Crystal, Symmetry, Case, Functional, Remark, Result
monoclinic hafnium(IV) oxide, "P2_1/c, #14", "nearest-neighbor Zr_Hf–Cu_i pair, charge 0, spin 1/2, about C1 symmetry, nucleus: O with 3 Hf at 2.12 to 2.22 Å and 1 Zr at 2.32 Å, 2.32 Å from the atom with the most spin", r²SCAN on HSE06 geometries, this charge is never the stable one, quadrupolar coupling constant χ of oxygen-17 -0.51 MHz; local spin population from Voronoi analysis 0.057 electrons
m-zirconium(IV) oxide, -, "nearest-neighbor C_O–Ge_Zr pair, charge -1, spin 1/2, on the O site with 4 Zr at a mean 2.21 Å, about C1 symmetry, nucleus: O with 3 Zr at 2.04 to 2.15 Å, 2.71 Å from the atom with the most spin", r²SCAN on HSE06 geometries, this charge is never the stable one, quadrupolar coupling constant χ of oxygen-17 -1.18 MHz; local spin population from Voronoi analysis 0.018 electrons
hafnium zirconate (HfZrO4), "Pc, #7", "Cr_Hf defect, polar orthorhombic phase, Hf and Zr in alternate (001) planes, charge 0, spin 1, about C1 symmetry, nucleus: O with 1 Cr at 1.96 Å, 1 Hf at 2.03 Å and 1 Zr at 2.15 Å, 1.96 Å from the atom with the most spin", r²SCAN on HSE06 geometries, -, quadrupolar coupling constant χ of oxygen-17 -3.14 MHz; local spin population from Voronoi analysis 0.025 electrons
rutile titanium(IV) oxide, -, "Pd_Ti defect, charge -2, spin 1, about D2h symmetry, nucleus: O with 3 Ti at 1.95 to 1.96 Å, 4.55 Å from the atom with the most spin, mean of 2 alike", r²SCAN on HSE06 geometries, -, quadrupolar coupling constant χ of oxygen-17 1.15 MHz; local spin population from Voronoi analysis 0.005 electrons
cubic Y2O3, Ia-3, "Zr on Y's site next to interstitial H, charge -1, spin 1/2, on the Y site with 6 O at a mean 2.28 Å, about C1 symmetry, nucleus: O with 1 Zr at 2.15 Å and 3 Y at 2.26 to 2.36 Å, 2.15 Å from the atom with the most spin", r²SCAN on HSE06 geometries, -, quadrupolar coupling constant χ of oxygen-17 -0.81 MHz; local spin population from Voronoi analysis 0.058 electrons
α-aluminum(III) oxide, -, "Ru_Al defect, charge +1, spin 1, about C1 symmetry, nucleus: O with 3 Al at 1.85 to 2.00 Å and 1 Ru at 1.96 Å, 1.96 Å from the atom with the most spin", r²SCAN on HSE06 geometries, -, quadrupolar coupling constant χ of oxygen-17 -3.58 MHz; local spin population from Voronoi analysis 0.072 electrons
aluminium nitride (AlN), -, "nearest-neighbor C_N–O_N pair, charge -1, spin 1/2, about Cs symmetry, nucleus: O with 4 Al at 1.84 to 2.03 Å, part of the defect, 2.02 Å from the atom with the most spin", r²SCAN on HSE06 geometries, this charge is never the stable one, quadrupolar coupling constant χ of oxygen-17 -0.32 MHz; local spin population from Voronoi analysis 0.102 electrons
magnesium monoxide (MgO), -, "nearest-neighbor N_O–Na_Mg pair, charge 0, spin 1, about C2v symmetry, nucleus: O with 6 Mg at 2.09 to 2.11 Å, 3.01 Å from the atom with the most spin, mean of 2 alike", r²SCAN on HSE06 geometries, -, quadrupolar coupling constant χ of oxygen-17 -0.34 MHz; local spin population from Voronoi analysis -0.004 electrons
HfSiO4, I41/amd, "La on Hf's site, charge +1, spin 1, about C1 symmetry, nucleus: O with 1 Si at 1.65 Å and 2 Hf at 2.16 to 2.29 Å, 2.26 Å from the atom with the most spin", r²SCAN on HSE06 geometries, the defect's images may have set the spin's place, quadrupolar coupling constant χ of oxygen-17 3.57 MHz; local spin population from Voronoi analysis 0.304 electrons
beta-gallium sesquioxide, "C2/m, #12", "nearest-neighbor Ca_Ga–Va_O pair, charge 0, spin 1/2, on the O site with 3 Ga at a mean 1.91 Å and the Ga site with 6 O at a mean 2.00 Å, about C1 symmetry, nucleus: O with 3 Ga at 1.86 to 1.92 Å, 3.5 Å from the atom with the most spin", r²SCAN on HSE06 geometries, this charge is never the stable one, quadrupolar coupling constant χ of oxygen-17 6.92 MHz; local spin population from Voronoi analysis 0.020 electrons
InGaZnO4, P2/m, "Mg on Zn's site next to W on In's site, Ga and Zn ordered in rows, charge +2, spin 1/2, on the In site with 6 O at a mean 2.19 Å, about C1 symmetry, nucleus: O with 1 W at 2.01 Å, 1 Zn at 2.06 Å and 2 In at 2.22 to 2.24 Å, 2.01 Å from the atom with the most spin, the higher in isotropic coupling's size of 2 such", r²SCAN on HSE06 geometries, sensitive to the k-mesh, quadrupolar coupling constant χ of oxygen-17 -0.79 MHz; local spin population from Voronoi analysis 0.042 electrons
rutile SnO2, P42/mnm, "Cr on Sn's site, charge 0, spin 1, about D2h symmetry, nucleus: O with 1 Cr at 1.93 Å and 2 Sn at 2.11 Å, 1.93 Å from the atom with the most spin, mean of 2 alike", r²SCAN on HSE06 geometries, -, quadrupolar coupling constant χ of oxygen-17 4.43 MHz; local spin population from Voronoi analysis -0.047 electrons
wurtzite ZnO, P63mc, "Cu on Zn's site next to Mg on Zn's site, charge 0, spin 1/2, about C1 symmetry, nucleus: O with 3 Zn at 1.96 to 1.97 Å and 1 Cu at 1.99 Å, 1.99 Å from the atom with the most spin", r²SCAN on HSE06 geometries, -, quadrupolar coupling constant χ of oxygen-17 -1.05 MHz; local spin population from Voronoi analysis 0.041 electrons
tetragonal strontium titanium trioxide, "I4/mcm, #140", "Ir_Ti defect, charge +1, spin 1, about C1 symmetry, nucleus: O with 1 Ir at 1.88 Å, 1 Ti at 2.13 Å and 2 Sr at 2.68 to 2.69 Å, 1.88 Å from the atom with the most spin", r²SCAN on HSE06 geometries, some of the distortion may be the host's own, quadrupolar coupling constant χ of oxygen-17 -3.81 MHz; local spin population from Voronoi analysis 0.279 electrons
cubic diindium trioxide, -, "nearest-neighbor Zn_In–F_i pair, charge -1, spin 1/2, on the In site with 6 O at a mean 2.18 Å, about C1 symmetry, nucleus: O with 3 In at 2.11 to 2.17 Å and 1 Zn at 2.28 Å, 2.63 Å from the atom with the most spin", PBEsol on HSE06 geometries, "the sign means little, as η is near 1", quadrupolar coupling constant χ of oxygen-17 -0.18 MHz
argutite (germanium(IV) oxide), -, "nearest-neighbor Al_Ge–Ga_Ge pair, charge 0, spin 1, about Cs symmetry, nucleus: O with 2 Ge at 1.97 to 2.01 Å and 1 Ga at 2.06 Å, 3.0 Å from the atom with the most spin", r²SCAN on HSE06 geometries, -, quadrupolar coupling constant χ of oxygen-17 -4.95 MHz; local spin population from Voronoi analysis 0.544 electrons
quartz (silicon(IV) oxide), "P3_221, #154", "nearest-neighbor B_Si–S_O pair, charge 0, spin 1/2, about C1 symmetry, nucleus: O with 2 Si at 1.61 Å, 3.02 Å from the atom with the most spin", r²SCAN on HSE06 geometries, -, quadrupolar coupling constant χ of oxygen-17 -5.10 MHz; local spin population from Voronoi analysis 0.018 electrons